optB88-vdW//r2SCAN+rVV10 run on Cl- and NH-capped β-Si₃N₄(0001) (6.0 and 6.0 sites/nm², respectively), (cyclopentadienyl)tris(dimethylamido)hafnium adsorbed, A = 1.50 nm² per cell (remark: not checked against measurements) finished: energy of molecular adsorption, with negative values meaning bound = -0.80 eV
r2SCAN+rVV10 run on bare tungsten(110), tris(methylcyclopentadienyl)yttrium adsorbed on a full inhibitor layer of aniline (bound by aniline → C6H6N* + ½ H2; 2.7 per nm²), A = 1.48 nm² per cell (remark: not checked against measurements) finished: energy of molecular adsorption, with negative values meaning bound = -1.09 eV
r2SCAN+rVV10 run on clean TiN (100) facet, reaction 4 PC8H18O3* → P2C16H34O5* + PC8H19O3* + PC8H17O3* + H2O* at a full inhibitor layer of octylphosphonic acid (bound by OctPO3H2 → PC8H18O3* + ½ H2; 5.0 per nm²), A = 1.78 nm² per cell (remark: this method missed its lab check on layers' densities and losses; a higher saddle may lie on the way; other bonds change too; the saddle may be that of another motion) finished: activation energy = 2.08 eV
RPBE//r2SCAN+rVV10 run on bare molybdenum(110), reaction CoCp(CO)2 → C7H4CoO2* + H* (by C-H scission; CoCp(CO)2 = dicarbonyl(cyclopentadienyl)cobalt), A = 1.12 nm² per cell (remark: not checked against measurements) finished: adsorbed-product state energy with respect to the isolated reactants = -2.05 eV
transition-state theory on r2SCAN+rVV10 run on silicon (100)-(2×1) surface in which every dimer carries one NH₂ group and one hydrogen atom (NH₂ always on the same side of the row), reaction N-H* + MoCl5 → N-MoCl4* + HCl at a full inhibitor layer of butanethiol (bound by BuSH + NH2* → C4H9S* + NH3; 3.4 per nm²), less one molecule per cell,, supercell area 1.18 nm², p_gas = 10 Pa (remark: not checked against measurements; from a constrained structure, not a true saddle; the products lie above the transition state; with estimated vibrations) finished: log10 of the frequency factor for reaction of the adsorbed molecule in s⁻¹ at 400 °C = 11.7, log10 of the first-order rate constant for reaction of the adsorbed species, in s⁻¹, at 400 °C = 5.9
HSE06-D3(BJ)//r2SCAN+rVV10 run on amorphous TiO₂ surface with 4.1 OH groups per nm² after tetrakis(dimethylamido)molybdenum reacts with O-H* to form O-Mo(NMe2)3* and release dimethylamine, reaction Mo(NMe2)3* + H2 → MoH(NMe2)2* + HNMe2, A = 1.46 nm² per cell (remark: not checked against measurements; its electronic state is in doubt; one patch of a glass that a learned potential made; the precursor's own reaction is doubtful) finished: overall reaction energy, separated reactants to separated products = 1.40 eV, desorption energy E_des of the gas-phase product = 1.61 eV
transition-state theory on r2SCAN+rVV10 run on OH-terminated disordered RuO₂ layer on Ru(0001) at 3.8 OH/nm², modelling native ruthenium oxide, reaction O-H* + CoCp2 → O-Co(C5H5)* + CpH (CoCp2 = bis(cyclopentadienyl)cobalt), supercell area 1.57 nm², p_gas = 10 Pa (remark: this method missed its lab check on sticking probabilities; an upper limit; crowded by its periodic images; one patch of a glass that a learned potential made; the adsorbed molecule is an ion) finished: common logarithm of the net per-site reaction rate in s⁻¹ at 150 °C, competition from other reactions ignored = -11.7, common logarithm of the net per-site reaction rate in s⁻¹ at 250 °C, competition from other reactions ignored = -6.9, common logarithm of the net per-site reaction rate in s⁻¹ at 350 °C, competition from other reactions ignored = -3.7, common logarithm of the net per-site reaction rate in s⁻¹ at 450 °C, competition from other reactions ignored = -1.5
transition-state theory on HSE06-D3(BJ)//r2SCAN+rVV10 run on a-MoO₃ surface (4.1 OH nm⁻²) representing the native oxide of molybdenum, reaction Ru(EtCp)(dmpd) → RuC14H20* (in which its Ru-C bond parts; Ru(EtCp)(dmpd) = (2,4-dimethylpentadienyl)(ethylcyclopentadienyl)ruthenium), supercell area 1.46 nm², p_gas = 10 Pa (remark: r2SCAN+rVV10 missed its lab check on sticking probabilities; a spin crossing wasn't calculated; an approximate top, which may be no true saddle; an electron probably moves on adsorption; its electronic state is in doubt; one patch of a glass that a learned potential made; the adsorbed molecule is an ion; the path was followed in a higher electronic state; with estimated vibrations) finished: Arrhenius activation energy E_a with the adsorbed state as initial state, T = 250 °C = 1.23 eV, log10 of the first-order rate constant for reaction of the adsorbed species, in s⁻¹, at 250 °C = 0.5, log10 of the site-normalized forward reaction rate in s⁻¹ at 250 °C, treating the reaction as irreversible = 0.5